First-principles data

compound, case, method, remark, Zn 2p3/2 final-state shift vs. the substrate line [eV]
hydroxyl-covered wurtzite-type ZnO(0001) bearing 5.6 bridge-bonded OH groups per square nanometer, "surface Zn atom (bonded to 5 O; 1.1 Å below the adsorbate-free surface's top heavy atom; one of 2 alike) beside intact adsorbed aniline, surface concentration Γ = 0.92 nm⁻²", r²SCAN ΔSCF on r²SCAN+rVV10 geometries, the slab has an unscreened polarization field; a bond of the surface opens, 0.34